{"compound": "Sr₆PS₄", "space_group": "Cmcm, no. 63", "method": "r²SCAN+rVV10", "electric field gradient V_zz at P [×10²¹ V/m²]": 3.94, "(V_xx − V_yy)/V_zz at the P site": 0.97}